Simulation summary

## Mg2ZrSnO6 in R3, No. 146, neutral magnesium vacancy (site 2 of 2), 40-atom supercell, referenced to the pure elements
PET-OMat-S (machine-learned potential) results
formation energy E_f: 8.16 eV

## ordered Ga3.5Al0.5N3P in P3m1, No. 156, neutral phosphorus vacancy (next to 4 Ga), 48-atom supercell, referenced to the pure elements
GGA-PBEsol results
formation energy E_f: -0.60 eV

## In6NPAs4 in C2, neutral As vacancy (site 2 of 4), 36-atom cell, from the pure elements
r²SCAN results
formation energy E_f: 2.61 eV

## Sr6PtBi2 in P-62m, No. 189, neutral platinum on the bismuth site, 27-atom supercell, referenced to the pure elements
r2SCAN+SOC results
remark: doubtful: it includes the strain energy of another functional's geometry
formation energy E_f: 1.16 eV

## ordered Si0.5Ge0.5 in P-1, No. 2, neutral lithium interstitial defect, supercell of 32 atoms, under silicon-rich conditions
GGA-PBEsol results
formation energy E_f: 0.22 eV

## CsH5P2O8 in P-1, No. 2, neutral oxygen vacancy (site 7 of 8), 32-atom supercell, referenced to the pure elements
SevenNet-0 (machine-learned potential) results
formation energy E_f: 3.48 eV

## Pd4Ag2Cu3 in C2/m, No. 12, neutral silver vacancy, 36-atom supercell, referenced to the pure elements
r²SCAN results
formation energy E_f: 1.39 eV

## Fe2Pt4Ni5 in C2/m, No. 12, neutral nickel vacancy (next to 3 Fe, 5 Ni and 4 Pt), 33-atom supercell, referenced to the pure elements
r²SCAN results
formation energy E_f: 1.51 eV

## K2Y4Cu4Se9 in C2/m, neutral Se interstitial, 38-atom cell, from the pure elements
MS-B86bl results
remark: doubtful: it includes the strain energy of another functional's geometry
formation energy E_f: 0.87 eV

## ordered Cd0.25Zn0.75S0.5Se0.5 in Pm, No. 6, neutral zinc on the cadmium site, 32-atom supercell, referenced to the pure elements
r²SCAN results
formation energy E_f: -0.23 eV

## AlTiTaO6 in P42nm, No. 102, neutral aluminum vacancy, 36-atom supercell, referenced to the pure elements
PET-OMat-S+D3(BJ) (machine-learned potential) results
formation energy E_f: 12.13 eV

## Ti3AlN2 in P63/mmc, neutral Ti vacancy (6-fold site), 48-atom cell, from the pure elements
vdW-DF2 results
remark: doubtful: it includes the strain energy of another functional's geometry
formation energy E_f: 2.65 eV

## NbAgIn2 in P4/mmm, No. 123, neutral silver vacancy, 32-atom supercell, referenced to the pure elements
MACE-MPA-0 (machine-learned potential) results
formation energy E_f: 0.60 eV

## TiW2NbSe8 in P-6m2, No. 187, neutral titanium on the tungsten site, 36-atom supercell, referenced to the pure elements
optB88-vdW results
remark: doubtful: it includes the strain energy of another functional's geometry
formation energy E_f: -1.04 eV

## Cr5MnSi2 in P-4m2, No. 115, neutral chromium on the silicon site, 32-atom supercell, referenced to the pure elements
WC results
remark: doubtful: it includes the strain energy of another functional's geometry
formation energy E_f: 2.12 eV

## Sr3InO in Pm-3m, No. 221, neutral strontium vacancy, 40-atom supercell, referenced to the pure elements
r²SCAN results
remark: doubtful
formation energy E_f: 1.88 eV